Simulation summary

Formula, Space group, Case, Theory, Remark, Surface energy [J/m2]
tetragonal AlCuHg2Te4(110) surface, I-42m, -, r²SCAN, -, 0.3
O'3-sodium nickel dioxide(10-1) surface, -, -, r²SCAN, -, 0.5
LaMnSi2, Cmcm, (061) surface, r²SCAN, -, 1.0
BiGa3Te2, I4/mmm, (101) surface, RPBE, perhaps lowered by a distortion, 0.1
trigonal Ir2O6Th(10-11) surface, P-31m, -, r²SCAN, -, 1.3
orthorhombic C2GaNb4(001) surface, Cmcm, -, GGA-PBEsol, -, 2.5
Cs8In2O7, P21/c, (011) surface, r²SCAN, -, 0.3
orthorhombic InCl3 (indium trichloride), Cmcm, (011) facet, r²SCAN, -, 0.1